formula & symmetry & case & theory & remark & I vacancy migration barrier along the lowest-energy path (HSE06) [eV] \\
\hline
orthorhombic Na2PbI4 & Cmmm & ion: I, by: vacancy, directions: 1 & a search for hops corrected in HSE06 (with a learned potential, which alone relaxed some or all structures) & here with no correction for the supercell's size & 0.69 \\